GeSiCSn (space group R3m, No. 160) / rev-vdW-DF2 / DOS within ~0.2 eV of EF: 0.375 states/eV per atom / average Fermi velocity: 8.071 10⁵ m/s
HfMoSe3Te (space group P3m1, No. 156) / rev-vdW-DF2 / DOS within ~0.2 eV of EF: 0.378 states/eV per atom
vacancy-ordered double perovskite Cs2MoCl6 (space group Fm-3m) / PBE / DOS within ~0.2 eV of EF: 0.761 states/eV per atom / spin polarization around the Fermi energy: 100 % / isotropic shear modulus μ (Hill approximation): 3.93 GPa / modulus of elasticity (Hill average): 10.35 GPa / elastic stiffness constant C11: 12.69 GPa / elastic stiffness constant C12: 7.73 GPa
ordered Ti0.5Hf0.5GeSi (space group C2, No. 5) / rSCAN / DOS within ~0.2 eV of EF: 0.325 states/eV per atom
FeCoNi (space group P2/m, No. 10), [001] axis strained uniaxially by +1.6% / revTPSS / DOS within ~0.2 eV of EF: 0.760 states/eV per atom / spin polarization around the Fermi energy: -61.36 % / largest atomic spin magnetic moment: 2.721 μB
SnMoSe4 (space group P-6m2, No. 187) / LDA / DOS within ~0.2 eV of EF: 0.339 states/eV per atom
Cu2SnMoTe6 (space group R3) / RPBE / DOS within ~0.2 eV of EF: 0.564 states/eV per atom
TaWS2Se2 (space group P3m1, No. 156), -1.5% (0001) biaxial strain / r2SCAN+rVV10 (remark: doubtful: the average over energy may be far from the value at the Fermi level itself, and can even change the other way) / DOS within ~0.2 eV of EF: 0.413 states/eV per atom